With optB88-vdW, we obtain for a sheet of WSSe [P-3m1] (4 layers) an electron affinity (EA) of 4.45 eV.
With PBEsol0, we obtain for ordered Hf₀.₅Ti₀.₅O₂ [Pmma, no. 51] a calculated widest DOS gap near the Fermi level EF of 4.302 eV and a calculated highest occupied to lowest unoccupied eigenvalue gap of 4.302 eV. As measured, Hf0.5Ti0.5O2 (orthorhombic, Pbcn) has an optical gap of 3.42 eV (film, annealed, indirect allowed transition, XPS Hf:Ti 0.38:0.62, optical absorption).
Calculations on MnIrBr₆ [C2/c, no. 15] with rev-vdW-DF2 yield a calculated electronic band gap of 0.00 eV.
Calculations on a neutral N interstitial in ZnGeN2 [R3m] (28-atom cell) with GGA-PBEsol yield a maximum host-atom displacement of 0.642 angstrom.
With GGA-PBEsol, we obtain for a (110) slab of NbRu₂Ti [Fm3̄m, no. 225] (6.6 Å slab) a work function φ of 4.61 eV.
Calculations on PdSe₂O₅ [C2/c, no. 15] with rVV10 yield a compression modulus of 28 GPa.
With GGA-PBEsol, we obtain for a (100) slab of ZrMoTe₈ [P422, no. 89] (12.9 Å slab) a DOS near EF (about ±0.2 eV) of 0.648 states/eV per atom.
Calculations on InGaAl₂O₆ [Cm, no. 8] with GGA-PBEsol yield a relative permittivity εr (electronic contribution, averaged over directions) of 3.734 and a directionally averaged long-wavelength refractive index of 1.932.
Calculations on a (010) slab of CuGaAsCl [Cc, no. 9] (11.8 Å slab) with PBE+D4 yield an electron affinity (EA) of 3.78 eV.
With GGA-PBEsol, we obtain for neutral gallium on the aluminum site in ordered Ga₁.₅Al₀.₅O₃ [Cm, no. 8] (pure-element reservoirs, 40-atom supercell) an E_f of 2.87 eV.
Calculations on a (100) slab of ordered Zr₀.₅Hf₀.₅O₂ [I4̄m2, no. 119] (8.0 Å slab) with revPBE yield an ionization energy of 6.47 eV.
Calculations on Sn₄S₄Te₃Se [P3m1, no. 156] with PET-MAD-S 1.6+D3(BJ) (machine-learned potential) yield a C44 of 8.62 GPa.
Calculations on a (112̄0) slab of NiAs-type PtSb [P6₃/mmc, no. 194] (10.6 Å slab) with GGA-PBEsol yield a work function φ of 4.71 eV.
Calculations on the (110) surface of TiCrN2 [P4/mmm] (4.2 Å film) with GGA-PBEsol yield a magnetic moment per atom of 0.51 Bohr magnetons per atom.
Calculations on ZrSeTe [P6̄m2, no. 187] with MS2 (remark: doubtful: the average over energy may be far from the value at the Fermi level itself, and can even change the other way) yield a DOS near EF (about ±0.4 eV) of 0.469 states/eV per atom.
Calculations on the (0001) surface of hcp Mn [P63/mmc] (4.0 Å film) with GGA-PBEsol (remark: doubtful) yield a work function φ of 5.01 eV. As measured, Mn (I-43m) has a work function of 4.14 eV (contact potential).